DFT results

* Cs2PdCuCl6 [I4/mmm], Br substituting for Cl (next to 1 Cu), 1 in 24: DFT (PBEsol) electronic DOS in a window of about ±0.4 eV centered on the Fermi energy 0.220 states/eV per atom